Sc4PtZn2Ga (space group R-3m) | HISS | N(E) within ~0.4 eV of EF: 0.356 states/eV per atom
AuSnAs (space group P3m1) | BEEF-vdW | N(E) within ~0.4 eV of EF: 0.507 states/eV per atom